Simulation summary

## SnFe7 (space group I4/mmm)
PBEsol results
formation energy: 0.03 eV atom⁻¹

## In2B2Al3As7 (space group R3m)
PET-OMat-S (machine-learned potential) results
formation energy: -0.04 eV atom⁻¹

## MoNb (space group Cmmm)
MACE-MPA-0 (machine-learned potential) results
formation energy: -0.08 eV atom⁻¹

## BiSrBaSbO6 (space group F-43m)
PBEsol results
formation energy: -2.11 eV atom⁻¹

## Ti6InSn (space group Pm-3)
SevenNet-l3i5 (machine-learned potential) results
formation energy: -0.27 eV atom⁻¹

## Al4GaPAs4 (space group Imm2)
r2SCAN-L results
formation energy: -0.59 eV atom⁻¹

## Sc2Sb2Se3Te3 (space group Imm2)
PET-OMat-S (machine-learned potential) results
formation energy: -0.59 eV atom⁻¹

## AuCu2Ag5 (space group P1)
MACE-MPA-0 (machine-learned potential) results
formation energy: 0.03 eV atom⁻¹

## V7Si (space group I4/mmm)
LDA results
formation energy: -0.18 eV atom⁻¹

## NiPb2AsO6 (space group I4/mmm)
PBE+U results
formation energy: -1.37 eV atom⁻¹

## BeSnPAs (space group Cc)
PET-OMAD-S (machine-learned potential) results
formation energy: -0.20 eV atom⁻¹

## MnCu7 (space group I4/mmm)
r2SCAN results
remark: doubtful: it includes the strain energy of another functional's geometry
formation energy: 0.01 eV atom⁻¹

## PtSn2VSe8 (space group P3m1)
MS-PBEl results
remark: doubtful: it includes the strain energy of another functional's geometry
formation energy: -0.35 eV atom⁻¹

## Lu2AsO2 (space group I4/mmm)
HSE06 results
formation energy: -2.76 eV atom⁻¹

## W2Hf3Se9Te (space group P3m1)
HSE06 results
remark: doubtful: it includes the strain energy of another functional's geometry
formation energy: -0.92 eV atom⁻¹

## Fe7Si (space group I4/mmm)
r2SCAN results
remark: doubtful
formation energy: -0.12 eV atom⁻¹

## Pu2SOH2 (space group P-4m2)
SevenNet-l3i5 (machine-learned potential) results
formation energy: -1.52 eV atom⁻¹

## MoZr2Mg (space group P4/mmm)
r2SCAN results
formation energy: -0.02 eV atom⁻¹

## Cd4Zn2La3 (space group C2/m)
PBEsol results
formation energy: -0.34 eV atom⁻¹

## Nb2WTa5 (space group Imm2)
HSE06 results
remark: doubtful: it includes the strain energy of another functional's geometry
formation energy: -0.02 eV atom⁻¹

## Pb2Cu2Mg3P4 (space group P-3m1)
PBEsol results
formation energy: -0.32 eV atom⁻¹

## Pt2S3Te (space group P-1)
r2SCAN+D3(BJ) results
formation energy: -0.45 eV atom⁻¹

## LaNbP2 (space group R-3m)
HSE06 results
remark: doubtful: it includes the strain energy of another functional's geometry
formation energy: -1.23 eV atom⁻¹

## SnInAl2Cu2Sc2 (space group Cmmm)
r2SCAN+SOC results
remark: doubtful: it includes the strain energy of another functional's geometry
formation energy: -0.34 eV atom⁻¹